Within r2SCAN+rVV10, a free-standing (-201) nanosheet of β-Ga2O3 (C2/m) containing 6 layers of cations (indexed on a 12.2 × 3.0 × 5.8 Å cell, 2×1 cell, with 1 × (O replaced by 2 F) on each face per 45 Å² cell) (remark: not checked against measurements) is found to have a specific surface energy (mean of both faces, relative to the crystal and free HF and H2O at 0 K) of 0.61 J/m2, an energy relative to the bulk β (C2/m) phase and free HF and H2O at 0 K of 141.9 meV per cation, a reaction energy relative to the bare film per O replaced by 2 F, consuming HF and releasing H2O (negative if favorable) of -1.911 eV, an abs. face-to-face vacuum-level offset of 0.00 eV and an ionization potential change ΔI compared with the bare slab (bulk valence band top to vacuum level, both faces averaged) of 1.24 eV.

Mo replacing Hf in monoclinic hafnium oxide (charge state 0, total spin 1, approximate point group C1) was studied in HSE, where its total hafnium spin population equals 0.04 electrons, its total molybdenum spin population equals 1.64 electrons and its total oxygen spin population equals 0.33 electrons.

Sb on N's site in beta-Si3N4 (space group P63/m) (on the N site with 3 Si neighbours at a mean 1.74 Å, net spin 1 μB at charge -1 and 0 μB at charge -2, in a metastable form at charge -2) was studied in r²SCAN (remark: it has rearranged away from the named sites; one charge is never the lowest (negative U); such values missed their lab check), where its PL band width W(0 K) for hole capture by the -2 state equals 0.75 eV.

HCOOH* → HCOO* + H* on Mo(110) precovered with 10.7 F/nm² (lateral cell area: 1.12 nm²) was studied in RPBE//rev-vdW-DF2 (remark: the layer has a lower arrangement that the search missed; the barrier may be too high, as the path starts above the reactants' lowest state), where its change in transition-state energy from the clean surface, with both energies relative to the gas equals 0.40 eV.

The etch step CH3F(g) → CH3 (on 1 O) + F (on 1 Zr) (CH3F breaking its C-F bond) on unmodified (-111) face of monoclinic-phase ZrO2 (A = 1.33 nm² per surface cell) was studied in transition-state theory on ωB97M-V//r2SCAN+rVV10 (remark: not checked against measurements), where its log10 r (r in s⁻¹ per free site) from the gas phase at 1 Torr, 250 °C equals -7.3, its log10 r (r in s⁻¹ per free site) from the gas phase at 1 Torr, 600 °C equals -3.5, its log10 of the unimolecular rate constant in s⁻¹ at 25 °C, adsorbed state to transition state equals -15.2, its log10 of the unimolecular rate constant in s⁻¹ at 250 °C, adsorbed state to transition state equals -3.5 and its log10 of the unimolecular rate constant in s⁻¹ at 600 °C, adsorbed state to transition state equals 2.7.

Within transition-state theory on HSE06-D3(BJ)//r2SCAN+rVV10, the reaction OH* + benzotriazole → C6H4N3* + H2O on amorphous Al2O3 with 7.2 OH per nm² (1.11 nm² cell, gas at 10 Pa) (remark: not checked against measurements; one patch of a glass that a learned potential made; other bonds change too; the slab has a lower form) is found to have an activation energy from the local Arrhenius slope for gaseous product desorption at 250 °C of 0.62 eV and a common logarithm of k_des in s⁻¹ for the volatile product at 250 °C of 11.3.

The reaction Ta-O + HF → Ta-F + H-O of one molecule with one Ta-O bond in amorphous Ta2O5 (at one 1.84 Å bond picked as typical, with the attacked Ta bonded to 6 O, and the leaving O to 2 Ta at an angle of 145° to the bond) was studied in r2SCAN+rVV10 (remark: this method missed its lab check on reaction energies; a learned potential made the glass; other bonds change too; the search is unsure in glasses with a metal; the attacked bond doesn't fully break), where its ΔE_rxn (vs. free molecule + empty glass, negative = favourable) equals -0.07 eV.

An O atom (bonded to Ru) of intact adsorbed RuO4 on Ru(0001)-p(2×2)-O (θ = 1/4, hcp sites) (at a coverage of 0.99/nm²) was studied in r2SCAN ΔSCF on r2SCAN+rVV10 geometries (remark: not checked against measurements; partly dissociated, with a bond stretched by over 18%; at best metastable, as a reacted form is lower), where its O 1s binding energy shift relative to O bonded to Ru in gas-phase RuO4 (work function of the adsorbate-free surface added) equals -4.46 eV, its initial-state term of ΔE_B(O 1s) relative to O attached to Ru in RuO4 gas, after adding the work function Φ of the adsorbate-free surface equals -1.06 eV and its electronic relaxation part of the work-function-corrected oxygen 1s XPS shift vs. O attached to Ru in RuO4 vapour (Φ of the adsorbate-free surface added) equals -3.40 eV.

Within PBEsol on HSE06 geometries, C on B's site in BN (space group F-43m) (charge 0, spin 1/2, about C3v symmetry, nucleus: B with 4 N at 1.55 to 1.56 Å, 2.35 Å from the atom with the most spin, mean of 3 alike) (remark: this charge is never the stable one) is found to have a ¹¹B Fermi contact term A_iso of 15.2 MHz, a dipolar hyperfine coupling T of ¹¹B (A∥ = a_iso + 2T) of 0.91 MHz, a ¹¹B quadrupolar coupling constant C_Q of 0.27 MHz and a local spin population from Voronoi analysis of 0.020 electrons.

Within RPBE on rescaled r2SCAN geometries, a free-standing 0.89 nm thick (100) film of Cu (copper) (space group Fm-3m) (5 ML, T = 300 K, I ∥ [011]) (remark: not checked against measurements) is found to have a ballistic conductance per unit width for a Fermi level shift of -0.2 eV of 12.2 G₀/nm, a ballistic conductance per unit width for a Fermi level shift of -0.1 eV of 12.1 G₀/nm, a ballistic conductance per unit width for a Fermi level shift of +0.1 eV of 13.2 G₀/nm and a ballistic conductance per unit width for a Fermi level shift of +0.2 eV of 13.6 G₀/nm.

Within HISS, oxygen vacancy with 2 incorporated chlorine atoms near the interface of amorphous HfO2 on amorphous In2O3 (0.6 Å deep in a-In2O3, measured from interface 1) (remark: one site in one model; a lower structure may be missing; not checked against measurements) is found to have a binding energy against dissociation into 2 free Cl atoms (positive = bound), with charge +2 conserved of 1.59 eV, an energy required to remove 2 Cl as free atoms, with E_F at the VBM of amorphous In2O3 of 1.59 eV and a −ΔE for the capture of 2 free Cl atoms, E_F at midgap of a-In2O3 of 1.59 eV.

the reaction [Co(H2O)6]²⁺ + C4H13N3 ⇌ [Co(C4H13N3)(H2O)3]²⁺ + 3 H2O in aqueous solution (ligand, in any protonation state: diethylenetriamine) was studied in r2SCAN-D4/SMD//B3LYP-D4 with no outer waters (remark: the same calculation in ωB97M-V/SMD missed its lab check; the method's mean absolute error on like measurements is 8.8 log units), where its log10 K_assoc at T = 25 °C equals 18.7.

Within ωB97X-D3(BJ), gaseous PtOF2⁺ (doublet, cation of: difluorooxoplatinum) is found to have a zero point energy (ZPE) of 0.189 eV.

the first intermediate in the aqueous cleavage of the Si-N bond of Si(NH2)2(OH)-NHSiH3 (a cluster model of silicon nitride) by water (3 further explicit waters, in pure water, associative path; at this point: adduct) was studied in ωB97M-V/SMD//B3LYP-D4, where its Wiberg bond index (WBI) for the Si-N bond to the departing group equals 0.72, its IAO atomic charge at the Si centre equals 1.73 e and its IAO charge on the leaving N equals -1.19 e.

Within optB88-vdW//rev-vdW-DF2, SiI3N(C(CH3)(NCH3))(CH3) adsorbed on Ni-terminated δ-Ni2Si(100) (axes b < a < c) (remark: the same calculation in rev-vdW-DF2 missed its lab check on binding energies; a lower, chelated state may have been missed; some starts fell apart, so it may be short-lived) is found to have a harmonic free energy of adsorption at 10 Pa and 200 °C of -0.49 eV, a harmonic free energy of adsorption at 10 Pa and 300 °C of -0.15 eV and a harmonic free energy of adsorption at 10 Pa and 400 °C of 0.18 eV.

Within r²SCAN, an O atom (bonded to 3 In and 1 Ga at 1.89 to 2.61 Å) in amorphous 2:1:1 indium-gallium-zinc oxide (sample 2, generated by quenching, no defect introduced) (remark: such values missed their lab check; a learned potential made the glass; the sign means little, as η is near 1) is found to have an oxygen-17 quadrupolar coupling C_Q of -2.76 MHz and a quadrupolar asymmetry parameter η_Q of 0.95.

Within GGA-PBEsol, rutile-structured TiO2 with N-for-O substitutions and O vacancies (2 and 1, respectively, per 8 f.u.) (most stable arrangement identified, unstressed, Imm2 (No. 44)) (remark: not checked against measurements) is found to have a lowest zone-center optical phonon frequency of the 23-atom cell without LO-TO splitting of 67 1/cm and a highest long-wavelength optical phonon frequency (23-atom cell, no longitudinal-transverse splitting) of 845 1/cm.

the aqueous equilibrium [Pb(C3H4N2)(H2O)4]²⁺ ⇌ [Pb(C3H4N2)(OH)(H2O)2]⁺ + H2O + H⁺ (ligand, in any protonation state: pyrazole) was studied in DLPNO-CCSD(T)/CBS//B3LYP-D4 plus ωB97M-V/SMD solvation with no outer waters and a literature proton hydration energy (remark: the same calculation in ωB97M-V/SMD missed its lab check; the method's mean absolute error on like measurements is 4.4 log units), where its acid dissociation exponent at 25 °C equals 3.9.

h-BN-like Ga0.75Sc0.25N with 4.17% Lu substitution on the cation sublattice, layers constrained to be planar (fully relaxed, single Ga34Sc12Lu2N48 SQS) was studied in r2SCAN+rVV10 (remark: not checked against measurements), where its E − E_wz equals 240.1 meV per formula unit.

Within transition-state theory on optB88-vdW//r2SCAN+rVV10 (no better than guessing on published processes), the initial uptake of tricarbonyl(2,3-dimethylbutadiene)ruthenium after the inhibitor acetylacetone (enol) (100 Pa; a layer with a one-molecule gap in each cell wherever it stays) on clean Ru(0001) vs. SiOCH modelled as methylated a-SiO2 with 2.8 Si-CH3/nm² and 1.4 OH/nm² (10 Pa precursor partial pressure) (remark: r2SCAN+rVV10 missed its lab check on sticking probabilities; first steps on ideal surfaces, not a film's selectivity; one patch of a glass that a learned potential made; the slab may have a lower form; this approach missed its lab check on selectivity; uptake on Ru(0001) may be too high; uptake on SiOCH may be too low) is found to have a log10[uptake rate on Ru(0001) / uptake rate on SiOCH] at 150 °C of 10.5.

Within HSE06 on r2SCAN geometries, an In atom (with a share of the trapped electrons; neighbours O at 2.03, 2.12 and 2.18 Å; nearest metal Ga at 2.83 Å; 3.03 Å from the defect) at interstitial H (charge -1; as a hydroxyl; nearest metals Ga at 2.6 Å, In at 2.9 Å, In at 3.0 Å, Ga at 3.8 Å and Zn at 3.8 Å) in amorphous InGaZnO4 with a low mass density of 4.75 g cm⁻³ (remark: such values missed their lab check, which had only other elements; a learned potential made the glass; metals trap two of the electrons, and in HSE06 such forms are almost never as stable as charge +1) is found to have a quadrupole coupling constant C_Q of ¹¹⁵In of -260 MHz and a quadrupolar asymmetry parameter η_Q of 0.83.

Within HSE, Se on N's site in wurtzite AlN (space group P63mc) (in its lowest form at each charge) (remark: not checked against measurements) is found to have a minimum eigenvalue of the elastic dipole tensor P(q = +1), electron chemical potential at the VBM (positive for a defect that expands the host) of 18.0 eV, an intermediate principal component of the defect elastic dipole in charge state +1, Fermi energy at the valence-band maximum, positive for a defect that expands the host of 18.0 eV and a P_1 in the +1 charge state for E_F = E_v (elastic dipole principal values ordered P_1 ≥ P_2 ≥ P_3, positive for dilatation of the crystal) of 25.1 eV.

Within PBEsol ΔSCF on r2SCAN+rVV10 geometries, a surface Si atom (bonded to 3 O, and to N of the adsorbate; 1.0 Å below the adsorbate-free surface's top heavy atom) beside reacted trisilylamine (split into H6NSi2 (on Si) and SiH3 (on O)) on dried amorphous SiO2, with strained, exposed Si and 1.4 free OH per nm² (coverage 0.69 per nm²) (remark: its lab check passed, but had no case like this; one small patch, and a learned potential made the glass; the surface is metastable, as it has a lower form; other products may be lower) is found to have a Si 2p3/2 core ionization energy (relative to the vacuum level of the surface with no adsorbate, calibrated using one experimental peak) of 108.51 eV and a binding energy offset of the silicon 2p3/2 photoemission peak from the substrate's own peak of -0.06 eV.

Gd-substituted Pbca ZrO2 (antipolar orthorhombic), Gd/(all cations) = 6.25%, compensating O vacancy site fraction = 1.56% (coherent with the (001) plane of the polar phase at +2% biaxial strain, in its own most stable orientation, one SQS supercell (Zr30Gd2O63)) was studied in r²SCAN (remark: not checked against measurements), where its shortest cell edge in the pseudocubic setting equals 4.991 Å, its pseudocubic lattice parameter b_pc, with a_pc ≤ b_pc ≤ c_pc equals 5.201 Å and its longest edge of the pseudocubic cell equals 5.398 Å.

Within rev-vdW-DF2, atomic Ti adlayer on Si-terminated C54-TiSi2(111) (lateral cell area: 1.36 nm²) is found to have a Φ(θ = 0.7 nm⁻²) of 4.39 eV, a mean net charge per adsorbate from Bader analysis, coverage 0.7 per nm² of 0.96 e, a Φ(θ = 2.9 nm⁻²) of 3.82 eV, a mean net charge per adsorbate from Bader analysis, coverage 2.9 per nm² of 0.95 e, a Φ(θ = 17.6 nm⁻²) of 3.51 eV and a mean net charge per adsorbate from Bader analysis, coverage 17.6 per nm² of 0.38 e.

Within r2SCAN on HSE06 geometries, an oxygen–silicon divacancy (V_{O}–V_{Si}) in sinoite (disilicon dinitride oxide) (charge 0, spin 1, about C1 symmetry, nucleus: N with 2 Si at 1.69 Å, with the most spin) (remark: the ground state is unsure) is found to have a ¹⁴N quadrupole coupling constant e²qQ/h of 4.98 MHz and a local spin population from Voronoi analysis of 0.753 electrons.

monoclinic (P21/c) ZrO2 with Mg on 9.38% of the cation sites and compensating vacancies on 4.69% of the O sites (stress-free, one quasi-random Zr29Mg3O61 cell) was studied in r²SCAN (remark: not checked against measurements), where its calculated E_g (counting any defect levels) equals 4.02 eV.

Within ωB97X-D3(BJ), gaseous Ga(NCO)⁺ (doublet, cation of: (isocyanato)gallium) is found to have a Hirshfeld charge on Ga of 0.99 e, a Hirshfeld charge on the isocyanato ligand of 0.01 e, an unpaired spin population on gallium from Hirshfeld analysis of 0.73 and a Hirshfeld spin population on the isocyanato ligand of 0.27.

The band of the antisymmetric B-H stretch of BH3 bonded to Si (2 modes per cell) at the reacting site after the step B2H6(g) → BH3* + BH3(g) (at an adatom and the nearest rest atom (bare Si and bare Si)) on clean Si(111)-2×2 with adatoms (A_cell = 1.5 nm²) was studied in GGA-PBEsol (remark: not checked against measurements; the product may have lower forms; rough, from few k-points), where its per-cell infrared absorption intensity summed over x and y in the surface plane equals 490 km/mol.

One HF molecule in porous organosilica glass (SiCOH) with Me/Si = 2/3 (simulation cell: Si27C18O45H54) (saddle-point configuration at the limiting constriction of one cell, centered 2.26 Å from the nearest atom of the unperturbed glass matrix, minimum contact distance 2.10 Å (H to H)) was studied in r2SCAN+rVV10 (remark: the glass is a bond-switching model; one of the path's saddles is unconfirmed, so the barrier may be too low; a lower path may be missing), where its rigid-host harmonic ω_max of the guest equals 3960 1/cm, its 2nd highest harmonic frequency from the guest-only partial Hessian equals 320 1/cm, its 3rd highest harmonic normal-mode frequency of the gas species with the glass network fixed equals 130 1/cm, its 4th largest harmonic wavenumber of the guest species with the host immobilized equals 100 1/cm and its 5th largest harmonic wavenumber of the guest species with the host immobilized equals 50 1/cm.

hydrogen transfer from adsorbed Si2H6 to the Si-terminated (10-11) surface of hexagonal MoSi2 to form adsorbed SiH3SiH2 was studied in harmonic transition-state theory on RPBE//rev-vdW-DF2 (remark: a bond is so stretched that an adsorbate may be little more than its pieces; the saddle is mainly another motion than the bond's breaking), where its log10 of the backward rate constant in site⁻¹ s⁻¹ at 300 °C and unit coverages equals 5.1.

In2 Ir1 Sr1 (space group Cmcm) (r2SCAN-relaxed structure, a < c < b) was studied in r2SCAN with spin–orbit coupling + Boltzmann transport with a constant relaxation time (remark: the same calculation in r2SCAN missed its lab check on Hall coefficients for a constant mean free path; the mean Hall coefficient's sign depends on the scattering that is assumed; so anisotropic that a polycrystal's value can lie far from the mean), where its ordinary Hall coefficient R_0 at 295 K in a weak field parallel to a (negative for electron-like carriers) equals 0.460 ×10⁻¹⁰ m³/C, its initial slope dρ_H/dB of the ordinary Hall resistivity for B ∥ b at 295 K (negative if electron-like) equals 3.01 ×10⁻¹⁰ m³/C, its ordinary weak-field Hall coefficient at 295 K with the field along the c axis (negative for electron-like carriers) equals 1.25 ×10⁻¹⁰ m³/C and its ordinary ⟨R_H⟩ (295 K, B → 0, orientation average) equals 1.57 ×10⁻¹⁰ m³/C.